DFT (PBEsol) predicts that AuCrO2 (space group R-3m) (remark: not the ground state; without LO-TO splitting) has a highest-frequency Γ mode without LO–TO splitting of 614 cm^-1.

DFT-LDA gives CdBe2STe2 (space group C222) (remark: doubtful: the gap is so narrow that the bands may be crossed or inverted) a calculated E_gap of 0.12 eV.

DFT (r2SCAN) predicts that GdSnN (space group P4/nmm) has a magnetic moment of 2.18 Bohr magnetons per atom.

rev-vdW-DF2 predicts that SnC5Si2 (space group I-4) has a calculated E_gap of 0.97 eV.

hybrid DFT (HSE06) gives Y2CuAu (space group Fm-3m) (lattice fixed to that of Y2CuGa) a lowest q = 0 optical phonon frequency ν_opt (minus sign if imaginary) of 54.08 cm^-1.

LAK gives NbCo4Al (space group F-43m) a density of states N(E) averaged over approximately E_F ± 0.2 eV of 1.137 states/eV per atom.

hybrid DFT (HSE06) gives LaScCS (space group R3m) a lowest q = 0 optical phonon frequency ν_opt (minus sign if imaginary) of 126.1 cm^-1.

hybrid DFT (HSE06) gives CaBiO2I (space group I4mm) a calculated minimum vertical band gap of 3.146 eV.

hybrid DFT (HSE06) gives Zn4CdS3Te2 (space group P1) a calculated E_gap of 2.29 eV.

EAM (force field) gives Ta5W (space group P-3m1) a volume per atom of 17.6 Å³ per atom.

HSEsol predicts that ReAlSn (space group P4/nmm) has a calculated E_gap of 0.61 eV.

N12 predicts that CuPtAl2 (space group Cmmm) has a volume per atom of 13.6 Å³ per atom.